Computed values

NaLi3Th2Se6 (C2/m); r2SCAN; EFG tensor eigenvalue Vzz for Na: 0.21 ×10²¹ V/m²; quadrupole asymmetry parameter for sodium: 0.11; magnitude of the Na quadrupole coupling constant: 0.533 MHz; highest zero-field quadrupole resonance frequency of the Na nuclei: 0.267 MHz; EFG tensor eigenvalue Vzz for Th: 9.63 ×10²¹ V/m²; quadrupole asymmetry parameter for thorium: 0.44
monoclinic Sr₂Ag₇Al₃ (#10); r2SCAN; real part of the relative permittivity at 633 nm: -11; ε2 at 633 nm: 8.7
orthorhombic TiTa₂Nb₂B₆ (#65); r2SCAN; ε2 at 3 eV excluding the intraband (Drude) term: 15; ε2 at 5 eV excluding the intraband (Drude) term: 12
KLiSeCl6 (P312); r2SCAN+rVV10; ΔHf: -1.25 eV per atom
triclinic Y₆RuBr₁₀ (#2); r2SCAN+rVV10; conduction-band effective mass: 9.10 mₑ
cubic VCo₁₀B₃ (#225); r2SCAN; ΔHf: -0.14 eV per atom
NaGdGeO4 (Pnma); r2SCAN; b-axis hole mass mh,b: 1.6 mₑ; hole effective mass along the c axis: 6.4 mₑ; hole effective mass along a: 46 mₑ
PbGa2PaBr8 (P2/m); r2SCAN+rVV10 shifted to the HSE06 gap; refractive index for 589 nm light polarised at an angle of 43° to the a-axis: 1.97; n (E ∥ b, λ = 589 nm): 2.03; index of refraction at 589 nm for light polarized 45° from the c-axis: 2.10
monoclinic TaNiS₃ (#11); HSE06; calculated energy gap including spin-orbit interaction: 0.00 eV
K2Ca(SeO3)2 (R-3m); r2SCAN; energy separation between the two highest valence bands: 0.30 eV
hexagonal Zr₂CP (#194); r2SCAN; mean atoms-in-molecules (AIM) charge on Zr: 1.86 e; mean atoms-in-molecules (AIM) charge on C: -2.13 e; mean atoms-in-molecules (AIM) charge on P: -1.58 e
PaO2 (Fm-3m); r2SCAN; mean atoms-in-molecules (AIM) charge on Pa: 2.70 e; mean atoms-in-molecules (AIM) charge on O: -1.35 e